Simulation summary

Crystal, Symmetry, System, Functional, Remark, Ionization energy [eV]
SnPbSSe, #6, "atomically thin sheet, 1 monolayer", HSE06 hybrid DFT, doubtful, 5.27
In3BiSb2Te9, #8, "atomically thin sheet, 1 monolayer", r2SCAN+D3(BJ), doubtful, 5.31
(100) TlCs2Sb surface, #44, 13.8 Å thick film, DFT (PBEsol), -, 2.18
BaLaS2F, P4/nmm, "(100) surface, 4.2 Å film", r2SCAN+SOC, -, 5.48
(11-20) FeBaTeO6 surface, #149, 10.2 Å thick film, r2SCAN+rVV10, -, 6.59
(11-20) GaAgTe2 surface, #160, 4.4 Å thick film, rMS-RPBEl, -, 5.47
Bi2SbGaTe6, -, atomically thin sheet, r2SCAN meta-GGA, -, 5.23
(110) Ag2BaSiSe2Te2 surface, #42, 10.9 Å thick film, DFT (PBEsol), -, 4.87
(100) Zn4HgTe5 surface, #119, 4.4 Å thick film, DFT (PBEsol), -, 5.12
Mg2CdHgSe4, P3m1, "(11-20) surface, 4.3 Å film", DFT-LDA, -, 6.15
(010) CaRbBrI2 surface, #11, 9.2 Å thick film, DFT (PBEsol), -, 5.82
(110) LuYS3 surface, #63, 3.6 Å thick film, r2SCAN meta-GGA, -, 5.67